delafossite CuGaO2 (space group R-3m), Mo substituting for Cu, 14.3% Mo
functional: OFR2
net magnetic moment of the simulation cell (spin only): 4.969 Bohr magnetons
maximum atom-resolved spin moment: 3.245 Bohr magnetons

Ti2HfSiO8 (space group Cmm2), Fe replacing Ti (Fe_Ti) (site 2 of 2), 1 out of 4
functional: r2SCAN+rVV10
net magnetic moment of the simulation cell (spin only): 4 Bohr magnetons
maximum atom-resolved spin moment: 3.212 Bohr magnetons

2H-MoTe2 (space group P63/mmc), Sc substituting for Mo, 1 in 8
functional: rVV10
remark: doubtful: the moment doesn't fit the electron count, so bands are partly filled on this k-mesh
net magnetic moment of the simulation cell (spin only): 2.701 Bohr magnetons
maximum atom-resolved spin moment: 0.613 Bohr magnetons

TaLu2YO7 (space group Cmcm), Hf replacing Lu (Hf_Lu), 1 out of 8
functional: GAM
net magnetic moment of the simulation cell (spin only): 1 Bohr magnetons
maximum atom-resolved spin moment: 0.274 Bohr magnetons

CuBa2TeO6 (space group I4/mmm), Se replacing Te (Se_Te), 1 out of 4
functional: r2SCAN+D3(BJ)
net magnetic moment of the simulation cell (spin only): 4 Bohr magnetons
maximum atom-resolved spin moment: 0.700 Bohr magnetons

beryllium bromide (space group Ibam), Se replacing Br (Se_Br), 12.5% Se doping
functional: r2SCAN+D3(BJ)
net magnetic moment of the simulation cell (spin only): 1 Bohr magnetons
maximum atom-resolved spin moment: 0.511 Bohr magnetons

CaMoSiO5 (space group C2/c), neutral O vacancy (site 3 of 3), 32-atom cell
functional: LDA
remark: doubtful: the moment doesn't fit the electron count, so bands are partly filled on this k-mesh
net magnetic moment of the simulation cell (spin only): 5.49 Bohr magnetons
maximum atom-resolved spin moment: 1.074 Bohr magnetons

WGaInO6 (space group P-421m), Zn replacing Ga (Zn_Ga), 1 out of 4
functional: r2SCAN
remark: doubtful
net magnetic moment of the simulation cell (spin only): 0.252 Bohr magnetons
maximum atom-resolved spin moment: 0.028 Bohr magnetons

scheelite-type strontium molybdate, K replacing Sr (K_Sr), 1 out of 8
functional: r2SCAN+D3(BJ)
net magnetic moment of the simulation cell (spin only): 0.999 Bohr magnetons
maximum atom-resolved spin moment: 0.056 Bohr magnetons

ordered Ga0.25Al0.75P (space group Amm2), neutral vacancy on the P sublattice (V_P) (next to 4 Al), supercell of 32 atoms
functional: vdW-DF
net magnetic moment of the simulation cell (spin only): 0.999 Bohr magnetons
maximum atom-resolved spin moment: 0.243 Bohr magnetons

Mn2InTaO6 (space group R3), neutral Ta-on-In antisite, 40-atom cell
functional: PBEsol
net magnetic moment of the simulation cell (spin only): 1.999 Bohr magnetons
maximum atom-resolved spin moment: 4.059 Bohr magnetons

CuN3C3H4Cl (space group P-1), neutral native C interstitial (C_i), supercell of 24 atoms
functional: rVV10
net magnetic moment of the simulation cell (spin only): 2 Bohr magnetons

FePd8 (space group I4/mmm), neutral Pd vacancy (next to 1 Fe and 11 Pd), 27-atom cell
functional: HSE06
remark: doubtful
net magnetic moment of the simulation cell (spin only): 18.85 Bohr magnetons

pyrochlore calcium pyrotantalate, Pt replacing Ta (Pt_Ta), 1 out of 8
functional: r2SCAN+rVV10
net magnetic moment of the simulation cell (spin only): 1 Bohr magnetons
maximum atom-resolved spin moment: 0.183 Bohr magnetons

PtNiLa2O6 (space group C2/m), neutral Pt-on-La antisite defect (Pt_La), supercell of 30 atoms
functional: r2SCAN+rVV10
remark: not the ground state; doubtful
net magnetic moment of the simulation cell (spin only): 7 Bohr magnetons

M-yttrium tantalate, Al replacing Ta (Al_Ta), 1 out of 4
functional: PBEsol
net magnetic moment of the simulation cell (spin only): 2 Bohr magnetons
maximum atom-resolved spin moment: 0.457 Bohr magnetons

Ta2LuYO8 (space group C2), Ir replacing Ta (Ir_Ta) (site 1 of 2), 1 out of 4
functional: PBEsol
net magnetic moment of the simulation cell (spin only): 2 Bohr magnetons
maximum atom-resolved spin moment: 1.061 Bohr magnetons

K2H6CoP2O8 (space group C2/m), S replacing O (S_O) (2-fold site), 1 out of 16
functional: r2SCAN+rVV10
net magnetic moment of the simulation cell (spin only): 6 Bohr magnetons
maximum atom-resolved spin moment: 2.668 Bohr magnetons

InAgGeS4 (space group I-4), Cl replacing S (Cl_S), 1 out of 20
functional: r2SCAN+D3(BJ)-ATM
net magnetic moment of the simulation cell (spin only): 1 Bohr magnetons
maximum atom-resolved spin moment: 0.233 Bohr magnetons

Hg2AgI5 (space group P1), neutral native I interstitial (I_i), supercell of 32 atoms
functional: r2SCAN
net magnetic moment of the simulation cell (spin only): 1 Bohr magnetons
maximum atom-resolved spin moment: 0.186 Bohr magnetons

InScO3 (space group R3), neutral vacancy on the In sublattice (V_In) (site 2 of 2), supercell of 40 atoms
functional: WC
net magnetic moment of the simulation cell (spin only): 3 Bohr magnetons
maximum atom-resolved spin moment: 0.720 Bohr magnetons

ZnCr2C (space group P63/mmc), neutral vacancy on the C sublattice (V_C), supercell of 32 atoms
functional: PBEsol
remark: doubtful
net magnetic moment of the simulation cell (spin only): 2.295 Bohr magnetons
maximum atom-resolved spin moment: 0.343 Bohr magnetons

ZnSiO3 (space group Ibam), Be substituting for Si, 1 in 8
functional: PBEsol
net magnetic moment of the simulation cell (spin only): 2 Bohr magnetons
maximum atom-resolved spin moment: 0.394 Bohr magnetons

tetragonal YNbO4 (space group I41/a), Mn substituting for Nb, 1 in 10
functional: r2SCAN
net magnetic moment of the simulation cell (spin only): 2 Bohr magnetons
maximum atom-resolved spin moment: 1.599 Bohr magnetons

HfRb2ClBr5 (space group I4mm), Se replacing Br (Se_Br) (5-fold site), 1 out of 20
functional: PBEsol
net magnetic moment of the simulation cell (spin only): 1 Bohr magnetons
maximum atom-resolved spin moment: 0.502 Bohr magnetons

TlKTe2 (space group I4/mcm), Pb replacing Tl (Pb_Tl), 1 out of 8
functional: HISS
remark: doubtful
net magnetic moment of the simulation cell (spin only): 1 Bohr magnetons

thortveitite-type scandium disilicate, Mn replacing Si (Mn_Si), 1 out of 6
functional: rSCAN
net magnetic moment of the simulation cell (spin only): 3 Bohr magnetons
maximum atom-resolved spin moment: 2.610 Bohr magnetons

La2FeAlO6 (space group R-3), neutral O vacancy, 40-atom cell
functional: r2SCAN
remark: not the ground state
net magnetic moment of the simulation cell (spin only): 18 Bohr magnetons
maximum atom-resolved spin moment: 3.881 Bohr magnetons

Fr2HCl (space group R-3m), Ba replacing Fr (Ba_Fr), 1 out of 14
functional: HSE06
remark: doubtful
net magnetic moment of the simulation cell (spin only): 1 Bohr magnetons

ordered W0.5Mo0.5S0.25Te1.75 (space group P1), neutral native Mo interstitial (Mo_i), supercell of 24 atoms
functional: rVV10
remark: doubtful: it relaxed to a cell whose proportions differ from the given one's by over 8%
net magnetic moment of the simulation cell (spin only): 0.889 Bohr magnetons
maximum atom-resolved spin moment: 0.474 Bohr magnetons

rutile magnesium fluoride, O replacing F (O_F), 12.5% O doping
functional: mBJ
net magnetic moment of the simulation cell (spin only): 1 Bohr magnetons
maximum atom-resolved spin moment: 0.780 Bohr magnetons

Bi4Si3O12 (space group I-43d), Zn substituting for Si, 1 in 6
functional: r2SCAN
net magnetic moment of the simulation cell (spin only): 2 Bohr magnetons
maximum atom-resolved spin moment: 0.151 Bohr magnetons